CaGe₂O₅ (Cmce) by r2SCAN meta-GGA → net magnetic moment 0.00 μB/atom
freieslebenite (PbAgSbS₃), gap: HSE06, wavelength: 589, thickness: 500 by r2SCAN+rVV10 with independent particles and HSE06's gap, at long wavelengths → long-wave refractive index by independent particles 3.106, long-wave birefringence by independent particles 0.141
Ba₃Tl₂O₆ (I4/mmm) by r2SCAN meta-GGA → shear modulus 28 GPa, Young's modulus 76 GPa
PrLa₆Te₈ (Fm-3m) by Meep, on r2SCAN → wire-grid extinction ratio at 365 nm 9.7 dB, wire-grid transmittance at 365 nm 79 %